Calculated properties

Calculations on the (101) surface of HfTiNi2Ge2 (P-4m2) (no spin) with DFT-r2SCAN yield a surface energy of 2.1 J m-2.
With r2SCAN+rVV10, we obtain for a (0001)-oriented surface of KRhSe2 (R-3m, no. 166) a surface energy of 0.7 J m-2.
With r2SCAN+rVV10, we obtain for the (10-10) surface of PtSn3Se4S4 (P-3m1) a surface energy of 0.7 J m-2.
With DFT-r2SCAN, we obtain for a (111)-oriented surface of ScOs2Ga (Fm-3m, no. 225) a surface energy of 1.6 J m-2.